## Ni2GaAs (space group Pmn21), -1% [010] uniaxial strain
PBE results
electronic density of states near the Fermi level (within about 0.2 eV): 0.395 states/eV per atom
ΔE vs. the undeformed cell: 0.500 meV/atom
applied uniaxial stress (σ > 0 for tension): -1.021 GPa

## SrNi2As2 (space group I4/mmm), ε_biax = +2% in the (001) plane
PBE results
electronic density of states near the Fermi level (within about 0.2 eV): 0.560 states/eV per atom
ΔE vs. the undeformed cell: 3.637 meV/atom
mean in-plane stress σ_∥ (positive = tensile): 2.000 GPa

## PtSn4 (space group Ccce), -1% biaxial strain in the (001) plane
PBEsol results
electronic density of states near the Fermi level (within about 0.2 eV): 0.297 states/eV per atom
ΔE vs. the undeformed cell: 1.979 meV/atom
mean in-plane stress σ_∥ (positive = tensile): -1.496 GPa

## CdSnH3F3 (space group Pmmm)
PBE results
electronic density of states near the Fermi level (within about 0.2 eV): 0.116 states/eV per atom

## Au5Ag2 (space group R-3m), ε_biax = +0.75% in the (0001) plane
PBE results
electronic density of states near the Fermi level (within about 0.2 eV): 0.289 states/eV per atom
ΔE vs. the undeformed cell: 1.170 meV/atom
mean in-plane stress σ_∥ (positive = tensile): 1.403 GPa

## ordered Si0.5Ge0.5 (space group I-4m2)
PBE results
electronic density of states near the Fermi level (within about 0.2 eV): 0.377 states/eV per atom
mean carrier speed at the Fermi energy: 13.24 10⁵ m/s

## TiCoGa5 (space group P4/mmm), +1% [001] uniaxial strain
PBE results
electronic density of states near the Fermi level (within about 0.2 eV): 0.414 states/eV per atom
ΔE vs. the undeformed cell: 0.553 meV/atom
applied uniaxial stress (σ > 0 for tension): 1.392 GPa

## TiNi2Cu (space group Fm-3m)
LDA results
electronic density of states near the Fermi level (within about 0.2 eV): 0.913 states/eV per atom
mean carrier speed at the Fermi energy: 3.355 10⁵ m/s

## CoPd3Ni2Si3 (space group I-4m2), at 3 GPa
LDA results
electronic density of states near the Fermi level (within about 0.2 eV): 0.655 states/eV per atom

## Ta3WC4 (space group R-3m), +2% strain along the [0001] axis, no transverse cell relaxation
rev-vdW-DF2 results
electronic density of states near the Fermi level (within about 0.2 eV): 0.349 states/eV per atom

## bcc In, +2% strain along the [111] axis, no transverse cell relaxation
MS2 results
electronic density of states near the Fermi level (within about 0.2 eV): 0.453 states/eV per atom
mean carrier speed at the Fermi energy: 15.57 10⁵ m/s
ΔE vs. the undeformed cell: 1.800 meV/atom
applied uniaxial stress (σ > 0 for tension): 1.037 GPa

## NbNiAl2 (space group I-4m2), ε_biax = -1.5% in the (001) plane
PBEsol results
electronic density of states near the Fermi level (within about 0.2 eV): 0.844 states/eV per atom
ΔE vs. the undeformed cell: 4.608 meV/atom
mean in-plane stress σ_∥ (positive = tensile): -3.457 GPa

## ordered Ta0.5Nb0.5C (space group R-3m)
AM05 results
electronic density of states near the Fermi level (within about 0.2 eV): 0.334 states/eV per atom
mean carrier speed at the Fermi energy: 7.587 10⁵ m/s

## Fe2RuPd (space group P4/mmm)
PBEsol results
remark: not the ground state
electronic density of states near the Fermi level (within about 0.2 eV): 1.096 states/eV per atom
mean carrier speed at the Fermi energy: 2.965 10⁵ m/s
spin polarisation of the electronic states near the Fermi level: 1.91 %
highest spin moment of any atom: 2.398 μB

## 1T-CrTe2 (space group P-3m1)
rSCAN results
electronic density of states near the Fermi level (within about 0.2 eV): 0.425 states/eV per atom
mean carrier speed at the Fermi energy: 6.302 10⁵ m/s
spin polarisation of the electronic states near the Fermi level: 32.09 %
highest spin moment of any atom: 3.008 μB

## HfTi3Si2Ge2 (space group Pm), -3.6% uniaxial strain along [100]
r2SCAN results
electronic density of states near the Fermi level (within about 0.2 eV): 0.263 states/eV per atom
ΔE vs. the undeformed cell: 17.57 meV/atom
applied uniaxial stress (σ > 0 for tension): -9.781 GPa

## TaWCN (space group P4/mmm)
rSCAN results
electronic density of states near the Fermi level (within about 0.2 eV): 0.487 states/eV per atom
mean carrier speed at the Fermi energy: 6.710 10⁵ m/s

## Nb2Si3C5 (space group R3m)
LDA (VWN) results
electronic density of states near the Fermi level (within about 0.2 eV): 0.249 states/eV per atom

## FeCoNi2B2 (space group Fmm2), shear strain of +2.25% between the [100] and [010] directions
PBE results
electronic density of states near the Fermi level (within about 0.2 eV): 0.915 states/eV per atom
spin polarisation of the electronic states near the Fermi level: -38.84 %
highest spin moment of any atom: 2.058 μB
ΔE vs. the undeformed cell: 1.495 meV/atom
shear stress component: 2.419 GPa

## AgCuIn (space group I4mm), +1% [001] uniaxial strain
r2SCAN results
electronic density of states near the Fermi level (within about 0.2 eV): 0.234 states/eV per atom
mean carrier speed at the Fermi energy: 12.71 10⁵ m/s

## MnCo7 (space group P4/mmm), ε_biax = +2.4% in the (001) plane
PBEsol results
electronic density of states near the Fermi level (within about 0.2 eV): 1.500 states/eV per atom
spin polarisation of the electronic states near the Fermi level: -23.38 %
highest spin moment of any atom: 1.726 μB
mean in-plane stress σ_∥ (positive = tensile): 6.154 GPa

## ordered Si0.5Sn0.5 (space group I-4m2)
r2SCAN results
electronic density of states near the Fermi level (within about 0.2 eV): 0.388 states/eV per atom
mean carrier speed at the Fermi energy: 12.63 10⁵ m/s

## SrTiN2 (space group P-6m2)
r2SCAN results
electronic density of states near the Fermi level (within about 0.2 eV): 0.164 states/eV per atom
mean carrier speed at the Fermi energy: 2.121 10⁵ m/s

## La2Ni2In (space group P4/mbm), shear strain of +3.38% between the [100] and [001] directions
PBEsol results
electronic density of states near the Fermi level (within about 0.2 eV): 0.655 states/eV per atom
ΔE vs. the undeformed cell: 3.159 meV/atom
shear stress component: 1.385 GPa

## B2 CoAl
PBE results
electronic density of states near the Fermi level (within about 0.2 eV): 0.408 states/eV per atom
mean carrier speed at the Fermi energy: 3.248 10⁵ m/s

## AlB2 (space group P6/mmm), ε_biax = -4.5% in the (0001) plane
r2SCAN results
electronic density of states near the Fermi level (within about 0.2 eV): 0.118 states/eV per atom
ΔE vs. the undeformed cell: 78.95 meV/atom
mean in-plane stress σ_∥ (positive = tensile): -36.20 GPa

## BaHg2P2 (space group I4/mmm)
PW91 results
electronic density of states near the Fermi level (within about 0.2 eV): 0.347 states/eV per atom

## LaAlGe (space group I41md), -0.75% [110] uniaxial strain
PBE results
remark: doubtful
electronic density of states near the Fermi level (within about 0.2 eV): 0.226 states/eV per atom

## CaSnO2I2 (space group P4mm), at 2 GPa
PBE+D3(BJ) results
electronic density of states near the Fermi level (within about 0.2 eV): 0.360 states/eV per atom

## B2 YAu, constrained to the YZn lattice
r2SCAN results
electronic density of states near the Fermi level (within about 0.2 eV): 0.521 states/eV per atom
mean carrier speed at the Fermi energy: 6.844 10⁵ m/s

## Hf2Ag (space group I4/mmm)
PBEsol results
electronic density of states near the Fermi level (within about 0.2 eV): 0.416 states/eV per atom
mean carrier speed at the Fermi energy: 4.700 10⁵ m/s

## Hg2MoO4 (space group I4/mmm)
r2SCAN results
electronic density of states near the Fermi level (within about 0.2 eV): 0.382 states/eV per atom